Computed values

Compound  System  Functional  Remark  Switching barrier [meV per 5-atom cell]
Al$_{2}$Te$_{3}$ (monolayer, structure type α-In$_{2}$Se$_{3}$)  uniform polarization reversal at fixed lattice  LDA  not checked against measurements; the gap closes away from the polar form, so it's sensitive to the k-mesh  65.07